Computed values

| Crystal | Space group | Case | Functional | Result | expt. |
|---|---|---|---|---|---|
| LiRuAs (lithium ruthenium arsenide) | P-62m | - | PBEsol | C<sub>33</sub> 107.4 GPa; C<sub>44</sub> 65.40 GPa; Poisson's ratio (Hill) 0.318; longitudinal sound speed in the polycrystalline material 5.182 km/s; S-wave velocity of the polycrystalline material 2.679 km/s; elastic-constant Debye temperature T<sub>D</sub> 371.7 K | - |
| SiGeS<sub>2</sub>Se<sub>2</sub> | P-3m1 | - | rVV10 | C<sub>33</sub> 35.55 GPa; C<sub>44</sub> 7.09 GPa; Poisson's ratio (Hill) 0.307 | - |
| PtAl4Ge | P4/mmm | - | HSE06 | C<sub>33</sub> 115.9 GPa; C<sub>44</sub> 76.65 GPa; Poisson's ratio (Hill) 0.326; longitudinal sound speed in the polycrystalline material 5.247 km/s; S-wave velocity of the polycrystalline material 2.667 km/s; elastic-constant Debye temperature T<sub>D</sub> 340.8 K | - |
| Ru<sub>3</sub>Sb<sub>2</sub> (ruthenium antimonide) | P-3m1 | - | HSE06 | C<sub>33</sub> 253.7 GPa; C<sub>44</sub> 72.90 GPa; Poisson's ratio (Hill) 0.334; longitudinal sound speed in the polycrystalline material 5.283 km/s; S-wave velocity of the polycrystalline material 2.640 km/s; elastic-constant Debye temperature T<sub>D</sub> 340.4 K | - |
| Zr<sub>2</sub>Pt<sub>2</sub>Se<sub>7</sub>Te | P3m1 | - | HSE06+D3(BJ) | C<sub>33</sub> 62.10 GPa; C<sub>44</sub> 29.14 GPa; Poisson's ratio (Hill) 0.234 | - |
| chalcopyrite CuGaSe2 | I-42d | at 2 GPa | r2SCAN | C<sub>33</sub> 106.9 GPa; C<sub>44</sub> 44.77 GPa; Poisson's ratio (Hill) 0.320; longitudinal sound speed in the polycrystalline material 4.649 km/s; S-wave velocity of the polycrystalline material 2.393 km/s; elastic-constant Debye temperature T<sub>D</sub> 287.9 K | CuGaSe2 (chalcopyrite, I-42d) at ambient pressure: Debye temperature = 275 K |
| Ta4Nb2C3 | P31m | - | PBEsol | C<sub>33</sub> 500.0 GPa; C<sub>44</sub> 120.3 GPa; Poisson's ratio (Hill) 0.277; longitudinal sound speed in the polycrystalline material 5.894 km/s; S-wave velocity of the polycrystalline material 3.276 km/s; elastic-constant Debye temperature T<sub>D</sub> 454.2 K | - |
| Th<sub>3</sub>As<sub>4</sub> (thorium arsenide) | R-3m | - | PBEsol | C<sub>33</sub> 74.95 GPa; C<sub>44</sub> 44.81 GPa; Poisson's ratio (Hill) 0.396; longitudinal sound speed in the polycrystalline material 3.388 km/s; S-wave velocity of the polycrystalline material 1.407 km/s; elastic-constant Debye temperature T<sub>D</sub> 159.6 K | - |
| Ca<sub>3</sub>Mg<sub>2</sub>Cu<sub>2</sub>As<sub>4</sub> (calcium magnesium copper arsenide) | P-3m1 | - | PBEsol | C<sub>33</sub> 87.97 GPa; C<sub>44</sub> 41.37 GPa; Poisson's ratio (Hill) 0.217; longitudinal sound speed in the polycrystalline material 5.266 km/s; S-wave velocity of the polycrystalline material 3.165 km/s; elastic-constant Debye temperature T<sub>D</sub> 379.2 K | - |
| RbGdIn2I6 | R3 | - | r2SCAN | C<sub>33</sub> 10.79 GPa; C<sub>44</sub> 4.43 GPa; largest local spin magnetic moment μ<sub>spin</sub> 7.034 Bohr magnetons; Poisson's ratio (Hill) 0.419; longitudinal sound speed in the polycrystalline material 1.762 km/s; S-wave velocity of the polycrystalline material 0.659 km/s | - |
| intermetallic TaPd<sub>6</sub>Zn | P4/mmm | - | PBEsol | C<sub>33</sub> 264.6 GPa; C<sub>44</sub> 113.6 GPa; Poisson's ratio (Hill) 0.320; longitudinal sound speed in the polycrystalline material 5.002 km/s; S-wave velocity of the polycrystalline material 2.571 km/s; elastic-constant Debye temperature T<sub>D</sub> 350.9 K | - |
| intermetallic NbAg<sub>3</sub> | P4/nmm | - | PBEsol | C<sub>33</sub> 183.5 GPa; C<sub>44</sub> 58.12 GPa; Poisson's ratio (Hill) 0.387 | - |
| intermetallic HfTi<sub>2</sub>Zn | P4/mmm | - | PBEsol | C<sub>33</sub> 171.7 GPa; C<sub>44</sub> 60.46 GPa; Drude plasma energy ħω_p averaged over directions 2.998 eV; in-plane Drude plasma frequency 2.984 eV; ħω_p,c 3.027 eV; bulk resistivity × MFP, directional mean 17.21 10⁻¹⁶ Ω m² | - |
| Nb<sub>4</sub>AuGaC<sub>2</sub> (niobium gold gallium carbide) | P-6m2 | - | PBEsol | C<sub>33</sub> 317.1 GPa; C<sub>44</sub> 111.9 GPa; Poisson's ratio (Hill) 0.281; longitudinal sound speed in the polycrystalline material 6.003 km/s; S-wave velocity of the polycrystalline material 3.313 km/s; elastic-constant Debye temperature T<sub>D</sub> 451.6 K | - |
| Hf<sub>2</sub>SnS<sub>3</sub>Se<sub>3</sub> | P3m1 | - | rVV10 | C<sub>33</sub> 39.71 GPa; C<sub>44</sub> 10.31 GPa; Poisson's ratio (Hill) 0.246 | - |
| TiZrV<sub>2</sub>Si<sub>2</sub> (titanium zirconium vanadium silicide) | I4mm | - | PBEsol | C<sub>33</sub> 336.6 GPa; C<sub>44</sub> 97.88 GPa; Poisson's ratio (Hill) 0.331 | - |